Calculated properties

AlGa3In2Sb2As4 [Cm] by r²SCAN → density 5.247 g cm⁻³, mean nearest-neighbour distance 2.526 Å, lattice parameter a 21.91 Å, b-axis lattice constant 4.212 Å, cell parameter along the c axis 6.919 Å, β angle of the conventional unit cell 90.10 degrees